MnP-type nickel monosilicide in Pnma, Ga_Si center by r²SCAN (remark: not checked against measurements) -> algebraically smallest eigenvalue of P_ij, the elastic dipole tensor (positive if the crystal expands) 1.8 eV, intermediate principal elastic dipole component (sign convention: positive = expansive) 2.2 eV, P_1 (elastic dipole principal values ordered P_1 ≥ P_2 ≥ P_3, positive for dilatation of the crystal) 3.4 eV
the gas-phase reaction BiCl2(NEtMe) → BiCl2 + NEtMe by CCSD(T)//PBE0-D3(BJ) (remark: not checked against measurements) -> bond strength as the dissociation enthalpy at T = 298 K 196.1 kJ/mol
W at the Mo(110)/N-terminated wurtzite AlN(000-1) coincidence interface, areal solute density 1/0.84 nm⁻², commensurate 6:5 surface cells, θ = 19.5°, ε(AlN) = 1.4%, -0.6% by GGA-PBEsol (remark: not checked against measurements; an idealized interface, with no sites tried inside the AlN) -> impurity segregation energy from substitutional solution in bulk molybdenum, energetically most favourable site (negative if bound) 0.00 eV
Σ7 (111) twist grain boundary in rock-salt TiN by PBEsol + Landauer transport (remark: the same calculation in r2SCAN missed its lab check on pure metals' clean boundaries) -> resistance–area product (RA) 0.901 fΩ m², average reflection probability R 54.3 %, area-normalised Landauer conductance, G/A 0.6033 ×10¹⁵ S/m²
amorphous InGaZnO4 (a-InGaZnO4), O atom (bonded to 2 In and 1 Ga; 3.62 Å from the defect) at an O vacancy holding one H (charge +1; as H on metal; the missing O was bonded to 2 In and 1 Zn; nearest metals In at 2.0 Å, In at 2.2 Å, Zn at 2.6 Å, Ga at 3.4 Å and Ga at 3.6 Å) by LAK on r2SCAN geometries (remark: such values missed their lab check; a learned potential made the glass; includes a lasting rearrangement of the glass) -> C_Q(¹⁷O) 5.64 MHz
methylated amorphous SiO2 (a model of SiOCH), with 2.8 Si-CH3 and 1.4 OH per nm², carrying the product of Ru(chd)(CO)3 → Ru(chd)(CO)2* + CO, reaction Ru(chd)(CO)2* + H2 → RuH(CO)2(chd·H)* (and then RuC8H10O2 leaves to the gas), 1.45 nm² supercell, gas pressure 10 Pa by transition-state theory on ωB97M-V//r2SCAN+rVV10 (remark: not checked against measurements; an upper limit; one patch of a glass that a learned potential made; the slab may have a lower form) -> base-10 logarithm of the per-site net rate in s⁻¹ at 150 °C, assuming no competing reactions -1.6, base-10 logarithm of the per-site net rate in s⁻¹ at 250 °C, assuming no competing reactions -0.8, base-10 logarithm of the per-site net rate in s⁻¹ at 350 °C, assuming no competing reactions -0.3, base-10 logarithm of the per-site net rate in s⁻¹ at 450 °C, assuming no competing reactions 0.1
amorphous indium-zinc oxide (5:1 In:Zn), O atom (bonded to 3 In at 2.05 to 2.11 Å), defect-free quenched configuration #2 by LAK on r2SCAN geometries (remark: such values missed their lab check; a learned potential made the glass) -> C_Q(¹⁷O) 4.98 MHz
amorphous In-Ga-Zn oxide (In:Ga:Zn = 1:4:1), In atom (with a share of the trapped electrons; neighbours O at 2.11, 2.22, 2.22, 2.37 and 2.39 Å; nearest metal Ga at 2.77 Å; 1.86 Å from the defect) at an O vacancy holding one H (charge -1; as H on metal; the missing O was bonded to 1 In and 2 Ga; nearest metals Ga at 1.4 Å, In at 1.9 Å, Ga at 2.1 Å, In at 3.4 Å and Ga at 3.5 Å) by HSE06 on r2SCAN geometries (remark: such values missed their lab check, which had only other elements; a learned potential made the glass; metals trap two of the electrons, and in HSE06 such forms are almost never as stable as charge +1) -> ¹¹⁵In NMR quadrupolar coupling parameter C_Q -284 MHz, asymmetry parameter of the nuclear quadrupole interaction 0.74